DFT results

KSbS2 in C2/c by r2SCAN and r2SCAN+rVV10 → εs 15
C3H5N5O3Zn in Cc by r2SCAN and r2SCAN+rVV10 → εs 5
Na2Mn2O3 in P4_32_12 by r2SCAN+U and HSE06 → εs 9
monazite-type CaSO4 by r²SCAN → εs 9; vs experiment: CaSO4 (anhydrite, Cmcm): static permittivity = 6.3